With rev-vdW-DF2, we obtain for SiI₂N(CH₃)₂ on the Si-terminated (101̄2) surface of NbSi₂ (remark: some starts fell apart, so it may be short-lived) a maximum Si–I bond distance in the adsorbate of 2.63 Å.

Calculations on the band of the symmetric C-H stretch of CH2 bonded to C and N (the higher in wavenumber of 2 such; one mode per cell) at the reacting site after the step Hf(NEtMe)4 → Hf(NEtMe)3* + NEtMe* on clean Si(100)-p(2×2) with buckled dimers (cell area 1.2 nm²) with r2SCAN+rVV10 (remark: the product may have lower forms) yield an average length of the stretching bonds of 1.098 Å and a bond-parallel Cartesian force constant k_∥ between the two bonded atoms of 28.4 eV/Å².

With r2SCAN + T-matrix and Boltzmann transport, we obtain for an As substitutional on O (As_O) in α-gallium oxide (charge state -1, free-carrier scattering neglected, defect concentration 1 × 10²⁰ cm⁻³) (remark: this method missed its lab check on dopants that give free carriers; the defect's scattering is probably a little low) an average defect scattering rate of 1.5 THz phonons from the force-constant difference alone of 19 ns⁻¹, an average defect scattering rate of 2 THz phonons from the force-constant difference alone of 160 ns⁻¹, an average defect scattering rate of 3 THz phonons from the force-constant difference alone of 190 ns⁻¹, an average defect scattering rate of 4 THz phonons from the force-constant difference alone of 150 ns⁻¹, an average defect scattering rate of 6 THz phonons from the force-constant difference alone of 140 ns⁻¹ and an average defect scattering rate of 8 THz phonons from the force-constant difference alone of 180 ns⁻¹.

With PBEsol, we obtain for an isolated [0001] nanowire with a diameter of 0.45 nm, made of cobalt (Co) (P6₃/mmc) (periodic cell containing 6 atoms) a maximum magnetic moment per atomic site of 1.94 μB and a signed sum of atomic magnetic moments in the 6-atom cell of 11.64 μB.

With HSE06 + Boltzmann transport with a constant mean free path, we obtain for LaMgCu2 (P63/mmc) (r2SCAN structure) (remark: not checked against measurements) an orbital MR (B ⊥ I, Bλ = 100 T nm, three-axis average) of 1.2 %, an orbital MR (B ⊥ I, Bλ = 1000 T nm, three-axis average) of 31 %, an orbital Δρ_∥/ρ_0 averaged over three axes at Bℓ = 100 T·nm of 0.51 % and an orbital Δρ_∥/ρ_0 averaged over three axes at Bℓ = 1000 T·nm of 12 %.

Calculations on an O atom (neighbours Ga at 1.88 Å (which has 4 O), Ga at 1.92 Å (4 O), Ga at 1.96 Å (4 O); 1.71 Å from the defect) at an O vacancy (charge +1; the missing O was bonded to 3 Ga; nearest metals Ga at 1.8 Å, Ga at 1.8 Å, Ga at 2.1 Å, Ga at 3.6 Å and Ga at 3.7 Å) in amorphous oxide of In and Ga in the atomic ratio 1:5 with r2SCAN (remark: a learned potential made the glass; this form is never the stable one in HSE06) yield a s contribution to the local spin moment in the PAW sphere of 0.010 electrons and a p spin population ρ_p inside the atom's PAW sphere of 0.040 electrons.

Calculations on a surface Ru atom (bonded to 9 Ru, and to C of the adsorbate; level with the adsorbate-free surface's top heavy atom; one of 3 alike) beside reacted AlMe2Cl (split into CH3Al (on Ru), CH3 (on Ru) and Cl (on Ru)) on pristine ruthenium (0001) substrate (at a coverage of 0.99/nm²) with r2SCAN+rVV10 (remark: other products may be lower) yield a d_min(Ru–Ru) of 2.58 Å, a longest Ru–Ru bond length of 2.74 Å and a surface–adsorbate Ru–C bond length of 2.29 Å.

With r2SCAN, we obtain for an O atom (bonded to 1 In, 1 Ga and 2 Zn; 3.80 Å from the defect) at interstitial H (charge -1; as H on metal; nearest metals Zn at 1.7 Å, Ga at 1.8 Å, Zn at 2.2 Å, Ga at 2.9 Å and Ga at 3.1 Å) in amorphous InGaZnO4 of low density (5.53 g/cm³) (remark: not checked against measurements; a learned potential made the glass; usually not the lowest form at this charge; without the cell's charged background, about 0.2 eV higher per unit of positive charge; with the core hole its sign may differ) an initial-state ΔBE(O 1s) vs. the O mean in the defect-free film of -0.22 eV and a defect-induced initial-state shift in the O 1s binding energy of the same atom of -0.09 eV.

Calculations on Sn(NMe2)4 adsorbed on bare AlN(10-10) (coverage 0.59 per nm², intact) with RPBE-D3//r2SCAN+rVV10 (remark: not checked against measurements; at best metastable, as a reacted form is lower in r2SCAN+rVV10) yield an adsorption energy E_ads (negative = exothermic) of -4.88 eV.

With HSE06, we obtain for a C substitutional on O (C_O) in alpha-alumina (charge 0, spin 1, about C2 symmetry, nucleus: O with 4 Al at 1.85 to 1.98 Å, 2.8 Å from the atom with the most spin, mean of 2 alike) an isotropic part of the ¹⁷O hyperfine tensor of -7.07 MHz, a ¹⁷O dipolar hyperfine coupling T (A∥ = a_iso + 2T) of -2.93 MHz, a quadrupolar coupling constant χ of oxygen-17 of 2.38 MHz, a quadrupolar asymmetry parameter η_Q of 0.40, a ∫(ρ↑ − ρ↓) dV over the atom's Voronoi cell of 0.033 electrons and an atomic s spin population ρ_s (PAW sphere) of 0.002 electrons.

Calculations on the reaction SiH2Cl* + H* → SiH2* + HCl(g) (elimination from an adsorbed fragment; the group's Cl leaves with the other site's H, and its Si atom bonds to that site) at an atom of a step's edge and a top atom bonded to it (C-SiH2Cl and Si-H) on otherwise H-covered 4H-SiC(0001) with bilayer steps (2.62 nm² cell) with transition-state theory on r2SCAN+rVV10 (remark: not checked against measurements) yield a log10 of the rate coefficient in s⁻¹ for crossing the barrier from the path's starting point at 1100 °C of 4.0, a log10 of the rate coefficient in s⁻¹ for crossing the barrier from the path's starting point at 1350 °C of 5.6 and a log10 of the rate coefficient in s⁻¹ for crossing the barrier from the path's starting point at 1600 °C of 6.8.

Calculations on magnesium- and titanium-codoped wurtzite AlN, with 16.7% and 16.7% of cation sites occupied, respectively ((0001) thin film under -2% biaxial strain, one quasirandom Al₃₂Mg₈Ti₈N₄₈ supercell, monodomain state) with LDA (remark: not checked against measurements) yield an elastic stiffness C11 of 348 GPa, an elastic stiffness C12 of 164 GPa, an elastic stiffness C13 of 130 GPa, an elastic stiffness C33 of 305 GPa and an elastic stiffness C44 of 86 GPa.

With optB88-vdW//rev-vdW-DF2, we obtain for the (213) surface of VAl3 (I4/mmm) (outer planes as cut: V/Al/Al/Al at depths of 0.0/0.4/0.7/1.1 Å, axes: 3.8 × 3.8 × 8.3 Å) (remark: not checked against measurements) a workfunction of 4.2 eV.

With r2SCAN+rVV10, we obtain for a surface Ru atom (bonded to 6 Al and 4 Ru, and to C and O of the adsorbate; 0.1 Å above the adsorbate-free surface's top heavy atom; one of 3 alike) beside intact adsorbed dicobalt hexacarbonyl tert-butylacetylene on bare RuAl(110) (coverage 1.00 per nm²) (remark: at best metastable, as a reacted form is lower) a length of the shortest ruthenium–aluminum bond of 2.54 Å, a d_max(Ru–Al) of 2.66 Å, a d_min(Ru–Ru) of 2.92 Å, a longest Ru–Ru bond length of 3.07 Å, a surface–adsorbate Ru–C bond length of 2.18 Å and a surface–adsorbate Ru–O bond length of 2.24 Å.

With ωB97X-D3(BJ), we obtain for the formation of WOF₃ and CH₃F from WOF₄ and CH₃ via gas-phase abstraction a distance between the W and F atoms of the reacting bond in the first reactant of 1.85 Å, a Mayer bond order of the reacting W-F bond in the first reactant of 1.02 and an atomic charge of W in the first reactant from Hirshfeld population analysis of 1.01 e.

With B2GP-PLYP-D3(BJ)//ωB97X-D3(BJ), we obtain for the gas-phase ion-pair formation e⁻ + SnH3(OiPr) → SnH3⁻ + OiPr⁺ (rearranged) + e⁻ (remark: not checked against measurements) a 0 K thermochemical limit for the reaction of 7.17 eV.